First-principles data

At the r²SCAN+U+rVV10 level, FeO(OH) in R3m shows a bulk modulus of 106 GPa. Measurements on FeO(OH) (phase not stated) find a bulk modulus of 111 GPa.
At the r2SCAN meta-GGA level, Pb11Mg18O40 in C2/m shows a bulk modulus of 133 GPa.
According to r2SCAN meta-GGA, LuMgFe8B2 in P6/mmm has a bulk modulus of 144 GPa.
At the r2SCAN meta-GGA level, MgV2S3 in P6_3/mmc shows a bulk modulus of 92 GPa.
According to r2SCAN meta-GGA, Mn4Rh2AlGe in I4mm has a bulk modulus of 116 GPa.
At the r2SCAN meta-GGA level, Mn2Fe2Rh2AlB2 in Cmmm shows a bulk modulus of 214 GPa.
According to r2SCAN meta-GGA, Ca2C2Te in C2/m has a bulk modulus of 46 GPa.
At the r²SCAN+U level, Cu2FeRh3O7 in P63/mmc shows a bulk modulus of 198 GPa.
According to r2SCAN meta-GGA, ZnAl2S4 in R32 has a bulk modulus of 32 GPa.
According to r2SCAN meta-GGA, W2MoN6 in P-62m has a bulk modulus of 366 GPa.
According to r2SCAN meta-GGA, Ba2ZrO3 in Immm has a bulk modulus of 83 GPa.
At the r2SCAN meta-GGA level, Ni2VAl in Fm-3m shows a bulk modulus of 201 GPa.
According to DFT (PBEsol), LiSi2B in P42/nmc has a bulk modulus of 108 GPa.
According to DFT (PBEsol), NaCaAgHgAs2 in P21/m has a bulk modulus of 55 GPa.
According to r2SCAN meta-GGA, Pa2GeS in R-3m has a bulk modulus of 125 GPa.
At the r²SCAN+U level, Cu2SiO4 in I-42m shows a bulk modulus of 115 GPa.